ordered ScAs0.5Sb0.5 [R-3m], P2/m site ordering, fraction of unlike pairs = 50%; PBEsol; DOS within ~0.4 eV of EF: 0.226 states/eV per atom; relative energy vs. R-3m ordering: 0.000 meV/atom